First-principles data

## As4CdIn4Se (R3m)
r2SCAN with spin-orbit coupling results
E_inv (r2SCAN, negative for inverted bands): 0.06 eV

## AsGaY2 (Cmcm)
r2SCAN with spin-orbit coupling results
E_inv (r2SCAN, negative for inverted bands): -2.23 eV

## CuFeLa2O6 (R-3), spins: c
r2SCAN with spin-orbit coupling results
E_inv (r2SCAN, negative for inverted bands): 0.46 eV

## PbSe2Tl (Cmcm)
r2SCAN with spin-orbit coupling results
E_inv (r2SCAN, negative for inverted bands): 0.51 eV

## InAsTe (Pnma)
r2SCAN with spin-orbit coupling results
E_inv (r2SCAN, negative for inverted bands): 0.71 eV

## P2Te3 (C2/m)
r2SCAN with spin-orbit coupling results
E_inv (r2SCAN, negative for inverted bands): 0.62 eV

## Bi2Pb2Po2S3 (P-3m1)
r2SCAN with spin-orbit coupling results
E_inv (r2SCAN, negative for inverted bands): -0.56 eV